Formula, System, Method, Remark, Result
O3* → O2* + O* on Ru(10-15) with 0.6 p-cymene molecules per nm² preadsorbed, "1.69 nm² cell, cymene: p-cymene", rev-vdW-DF2, "this method missed its lab check on clean surfaces' barriers; an adsorbed state may be short-lived; it may split as it lands; the search may have missed a lower arrangement of the layer; no saddle, as the path falls straight to the products; a reactant or product has no intact minimum", energy of the proposed path's top above the separately adsorbed products 3.64 eV
decomposition of AlH(CH3)2* to AlH(CH3)* + CH3* on Cl-covered Al/Rh-terminated RhAl(110) at 5.9 Cl/nm², cell cross-section 1.01 nm^2, rev-vdW-DF2, "this method missed its lab check on clean surfaces' barriers; the layer rearranges into a higher form than its reference, and a lower one may exist; no saddle, and the path may rise further", energy of the proposed path's top above the separately adsorbed products 0.45 eV; energy of the proposed path's top relative to the gas-phase reactant -1.85 eV
the reaction BH3* → BH2* + H* on Ir(211) precovered with 3.7 B per nm², 1.09 nm² cell, rev-vdW-DF2, this method missed its lab check on clean surfaces' barriers; an adsorbed state may be short-lived; no saddle was found on the path; the top lies below the separated reactants or products, energy of the proposed path's top above the separately adsorbed products -0.09 eV
"SiH2Cl2* → SiHCl2* + H* on Cl-precovered, Si-terminated NbSi2(10-12) (9.1 Cl/nm²)", cell cross-section 1.53 nm^2, r2SCAN+rVV10//rev-vdW-DF2, "the same calculation in rev-vdW-DF2 missed its lab check on clean surfaces' barriers; the surface itself rearranges; the layer rearranges into a higher form than its reference, and a lower one may exist; the layer rearranges into a lower form than its reference; the layer has a lower arrangement that the search missed; counts from the reactant's rearranged layer; the top may be too high, as its layer is in a higher form than the reactant's; the search may have missed a lower arrangement of the layer; may include a further rebuilding of the surface; the barrier may be far too high, as the top wasn't joined to the reactant; no saddle, as the path falls straight to the products", energy of the proposed path's top above the separately adsorbed products 1.47 eV
dissociation of adsorbed HCOOH into adsorbed COOH and H on I-precovered Mo(321) (5.4 I atoms per nm²), cell cross-section 1.11 nm^2, RPBE//rev-vdW-DF2, "the layer rearranges into a higher form than its reference, and a lower one may exist; no saddle, as the path falls straight to the products", energy of the proposed path's top above the separately adsorbed products 0.74 eV
O3* dissociation to O2* + O* on CH2CHCH2/Rh(211) with 2.8 CH2CHCH2 species/nm², cell cross-section 1.07 nm^2, optB88-vdW//rev-vdW-DF2, "the same calculation in rev-vdW-DF2 missed its lab check on clean surfaces' barriers; the layer rearranges into a higher form than its reference, and a lower one may exist; no saddle, as the path falls straight to the products; the top lies below the separated reactants or products", energy of the proposed path's top above the separately adsorbed products 2.48 eV; energy of the proposed path's top relative to the gas-phase reactant -2.93 eV
Co(CO)2* → Co(CO)* + CO* on AlCl-precovered (5.5 nm⁻²) Al/Co-terminated CoAl(110), cell cross-section 0.91 nm^2, optB88-vdW//rev-vdW-DF2, "the same calculation in rev-vdW-DF2 missed its lab check on clean surfaces' barriers; no saddle, as the path falls straight to the products", energy of the proposed path's top above the separately adsorbed products 0.31 eV
"Si3H8* → SiH3SiH2SiH2* + H* step on Ni/Si-terminated NiSi(111) carrying 0.6 preadsorbed 1,4-diisopropyl-1,4-diazabutadiene (iPr-dad) ligands per nm²", "1.54 nm² cell, iPr-dad: 1,4-diisopropyl-1,4-diazabutadiene", RPBE//rev-vdW-DF2, "getting through the layer probably has a higher barrier; no saddle, as the path falls straight to the products", energy of the proposed path's top above the separately adsorbed products 1.17 eV; energy of the proposed path's top relative to the gas-phase reactant 0.50 eV
"Si2H6(ad) → 2 SiH3(ad) on Si-terminated TaSi2(10-12), precovered with 6.5 I per nm²", cell cross-section 1.53 nm^2, rev-vdW-DF2, "this method missed its lab check on clean surfaces' barriers; the surface itself rearranges; the layer rearranges into a higher form than its reference, and a lower one may exist; an adsorbed state may be short-lived; the search may have missed a lower arrangement of the layer; no saddle, and the path may rise further", energy of the proposed path's top above the separately adsorbed products 0.33 eV